{"compound": "bare Mo(110) surface", "system": "MoO2Cl2 adsorbed on a full inhibitor layer of (dimethylamino)dimethyl(octyl)silane (bound by SiMe2(nOct)(NMe2) → SiC12H28N* + ½ H2; 2.6 per nm²), 1.54 nm² cell", "method": "r²SCAN+rVV10", "remark": "the adsorbed precursor is ionized, so this holds only at about one per cell", "minimum interatomic distance between Mo of the adsorbed molecule and H of the inhibitor layer [angstrom]": 2.96, "precursor Mo height above the top non-hydrogen atom of the undisturbed layer [angstrom]": -2.9, "Bader charge of the adsorbate [e]": -0.69}
{"compound": "clean TiN(100)", "system": "MoO2Cl2 adsorbed on a full inhibitor layer of isopropanol (bound by iPrOH → C3H7O* + ½ H2; 5.0 per nm²), 1.78 nm² cell", "method": "r²SCAN+rVV10", "remark": "its electronic state is in doubt; the adsorbed precursor is ionized, so this holds only at about one per cell", "minimum interatomic distance between Mo of the adsorbed molecule and H of the inhibitor layer [angstrom]": 3.08, "precursor Mo height above the top non-hydrogen atom of the undisturbed layer [angstrom]": 2.3, "Bader charge of the adsorbate [e]": -0.57}